DFT results

At the r2SCAN+rVV10 level, a free-standing (10-10) film of 12 cation layers cut from α (corundum, R-3c) Al2O3 (indexed on a 4.8 × 4.8 × 13.0 Å cell, with 3 H2O taken up on each face per 62 Å² cell) (remark: not checked against measurements) shows a surface stress along the cell's 4.75 Å edge (positive if tensile) of 0.04 N/m, a surface stress perpendicular to the cell's 4.75 Å edge (positive if tensile) of 0.58 N/m and a magnitude of the shear surface stress along the cell's 4.75 Å edge of 0.65 N/m.